We ran DFT (PBEsol) on BaSrF2ClI (Pm) and found that its average distance from Sr to its 4 nearest neighbors is 2.479 Å.

We ran DFT (PBEsol) on orthorhombic Sr2Ca2Al6O13 (Fmm2, #42) and found that its average distance from Sr to its 4 nearest neighbors is 2.408 Å.